First-principles data

PBE run on calcite-type zinc carbonate, -3% (10-10) biaxial strain (remark: doubtful) finished: mean in-plane stress, positive in tension = -6.191 GPa
PBEsol run on W4MoN5 (P-6m2), +1.6% biaxial strain in the (0001) plane, other dimensions held finished: mean in-plane stress, positive in tension = 12.64 GPa
r2SCAN run on B-tantala, +2.4% (001) biaxial strain finished: mean in-plane stress, positive in tension = 6.564 GPa
LDA run on rhombohedral Ni3In2PBr (R3m, No. 160), +2% (0001) biaxial strain (remark: doubtful) finished: mean in-plane stress, positive in tension = 2.821 GPa
PBEsol run on orthorhombic Ca3In2As4 (Pnnm, No. 58), +1.5% (010) biaxial strain finished: mean in-plane stress, positive in tension = 1.448 GPa
PBE run on hexagonal KZnP (P63/mmc, No. 194), +1% (0001) biaxial strain finished: mean in-plane stress, positive in tension = 1.369 GPa
PBEsol run on rhombohedral La2FeAlO6 (R-3, No. 148), -1.6% (0001) biaxial strain finished: mean in-plane stress, positive in tension = -6.039 GPa
PBE run on monoclinic HfSi3O8 (P2, No. 3), +1.5% (001) biaxial strain finished: mean in-plane stress, positive in tension = 7.086 GPa
r2SCAN run on pyrochlore indium germanate, under biaxial strain of +3.6% in the (001) plane, other dimensions fixed finished: mean in-plane stress, positive in tension = 16.43 GPa
LDA run on trigonal germanium(IV) nitride (P31c, No. 159), +1.5% (0001) biaxial strain finished: mean in-plane stress, positive in tension = 5.412 GPa
PBEsol run on orthorhombic barium nitridoborate (P212121, No. 19), +2.4% (001) biaxial strain finished: mean in-plane stress, positive in tension = 2.095 GPa
PBE run on monoclinic SnHfSiO6 (P2, No. 3), under biaxial strain of +2% in the (001) plane, other dimensions fixed finished: mean in-plane stress, positive in tension = 3.187 GPa
PBE run on alpha-silicon nitride, -1.6% (10-10) biaxial strain finished: mean in-plane stress, positive in tension = -7.568 GPa
PBEsol run on monoclinic SiSn (Cm, No. 8), +2% (001) biaxial strain finished: mean in-plane stress, positive in tension = 1.325 GPa
PBEsol run on 2H-cuprous aluminate, +2% (0001) biaxial strain (remark: doubtful) finished: mean in-plane stress, positive in tension = 6.327 GPa
PBEsol run on alpha-cesium tin triiodide, under biaxial strain of -2.4% in the (111) plane, other dimensions fixed finished: mean in-plane stress, positive in tension = -0.946 GPa
rev-vdW-DF2 run on W2SeTe3 (P3m1), -2.4% biaxial strain in the (0001) plane finished: mean in-plane stress, positive in tension = -4.417 GPa
PBE run on cubic Mn3CuZn4 (Im-3m, No. 229), -2% (111) biaxial strain (remark: doubtful) finished: mean in-plane stress, positive in tension = -5.739 GPa
PBE run on tetragonal Hf2GeSiO8 (I-4, No. 82), +1.5% (110) biaxial strain finished: mean in-plane stress, positive in tension = 5.343 GPa
LDA run on KRbAu2 (Fm-3m), -2.4% biaxial strain in the (001) plane finished: mean in-plane stress, positive in tension = -0.499 GPa
PBE run on InSn (Cmme), -4.5% biaxial strain in the (100) plane finished: mean in-plane stress, positive in tension = -0.366 GPa
PBEsol run on orthorhombic niobium(V) oxide (Pmm2, No. 25), under biaxial strain of +1.6% in the (010) plane, other dimensions fixed finished: mean in-plane stress, positive in tension = 8.131 GPa
r2SCAN run on monoclinic Hf2Ti3N5 (C2/m, No. 12), +2% (001) biaxial strain finished: mean in-plane stress, positive in tension = 10.60 GPa
PBE run on trigonal BaAlSiH (P3m1, No. 156), -1.6% (0001) biaxial strain finished: mean in-plane stress, positive in tension = -2.396 GPa